First-principles data

At the r²SCAN level, Sr2AgSc2Ge2VO12 in I41/acd shows a density of 4.83 g/cm³, an energy above competing phases of 18 meV/atom and a cohesive energy of 5.77 eV/atom.